Simulation summary

Ta (space group Im-3m, #229), Ta_i at the pure edge dislocation, b = (1/2)⟨111⟩,, Burgers vector 1/2⟨111⟩, line along ⟨112⟩, glide plane (110), one defect per 8.0 Å of line by PBEsol → distance of the lowest-energy site from the dislocation core centre 1.7 angstrom, excess Voronoi volume of the lowest-energy site, evaluated in the undecorated dislocation core 7.2 %
Nb (space group Im-3m, #229), H_i at the pure edge dislocation, b = (1/2)⟨111⟩,, Burgers vector 1/2⟨111⟩, line along ⟨112⟩, glide plane (110), one defect per 8.0 Å of line by PBEsol → distance of the lowest-energy site from the dislocation core centre 2.4 angstrom
Cu (space group Fm-3m, #225), copper interstitial at the 60-degree dislocation with a 1/2⟨110⟩ Burgers vector, Burgers vector 1/2⟨110⟩, line along ⟨110⟩, glide plane (111), one defect per 7.6 Å of line by PBEsol → distance of the lowest-energy site from the dislocation core centre 1.2 angstrom, excess Voronoi volume of the lowest-energy site, evaluated in the undecorated dislocation core 2.0 %